Compound; Symmetry; System; Method; Remark; Result
GaBP2; R3m; -; GGA-PBE; -; c44 71.86 GPa
Hg₂STe; R3m, no. 160; (112̄0)-oriented surface, slab thickness = 6.6 Å; GGA-PBEsol; -; "average nearest-neighbor distance 2.572 angstrom; slab thickness between the outermost nuclei 5.033 angstrom; shortest interatomic distance 2.464 angstrom"
AlInMgO₄; R3m, no. 160; (112̄0)-oriented surface, slab thickness = 8.3 Å; optB86b-vdW; -; E_vac − E_CBM 4.16 eV
MoSi₂Ti; Pmm2, no. 25; -; revTPSS; -; electronic DOS in a window of about ±0.4 eV centered on the Fermi energy 0.444 states/eV per atom
TaW₃; Cmmm, no. 65; (0 1 0)-oriented surface, slab thickness = 4.5 Å; rev-vdW-DF2; -; E_vac − E_F 4.88 eV
rock-salt tin antimonide; Fm3̄m, no. 225; (0 0 1)-oriented surface, slab thickness = 6.1 Å; GGA-PBEsol; -; surface energy σ 0.25 J/m^2
In3AsSb2; P3m1; neutral Sb vacancy (site 2 of 2), 24-atom cell, from the pure elements; PET-OMAD-S (machine-learned potential); -; formation enthalpy 2.06 eV
GeO₄Sn; Pmn2₁, no. 31; bismuth-for-tin substitution (Bi_{Sn}), 1 in every 4 substituted; rev-vdW-DF2; doubtful; "net spin magnetic moment per cell 0.124 μ_B; largest on-site spin moment 0.027 μ_B"
Al2B3N5; C2; neutral N vacancy (site 1 of 3), 30-atom cell; PBE0@PBE; -; "calculated largest gap near E_F 1.871 eV; calculated energy separation between the highest filled and lowest empty states 1.715 eV; net spin magnetic moment per cell 1 μ_B; largest on-site spin moment 0.072 μ_B"
SeTe₅Zn₆; P1, no. 1; -; GGA-PBEsol; -; volume 27.0 Å³/atom
orthorhombic SnTi₃; -; (0 0 1)-oriented surface, slab thickness = 7.1 Å; GGA-PBE; -; E_vac − E_F 4.20 eV
Ag2CuAl2; Immm; (001) surface, 13.6 Å film; AM05; doubtful; electronic DOS in a window of about ±0.2 eV centered on the Fermi energy 0.446 states/eV per atom
B11 CuTi; -; (0 0 1)-oriented surface, slab thickness = 11.8 Å; SevenNet-0 (machine-learned potential); -; surface energy σ 2.15 J/m^2
AsBi₃Sb₄Se₆Te₆; Pm, no. 6; -; PBE+D3(BJ); -; volume 29.0 Å³/atom
B2 AlNi; Pm3̄m, no. 221; germanium-for-aluminum substitution (Ge_{Al}), 1 in every 16 substituted; r²SCAN; -; "cell parameter a 2.863 angstrom; mean distance between the dopant and its 8 nearest neighbours 2.462 angstrom; lattice volume change on a per-atom basis 0.147 %"
NbS₄Ta; P6̄m2, no. 187; neutral niobium on the tantalum site (Nb_{Ta}), supercell of 24 atoms; rVV10; doubtful: the cells may differ in a second way, such as a distortion that only some of them made, so their differences needn't come from the stated change; "mean radial displacement of the defect's first coordination shell (positive outward) 0.004 angstrom; maximum change in position of a host atom 0.062 angstrom"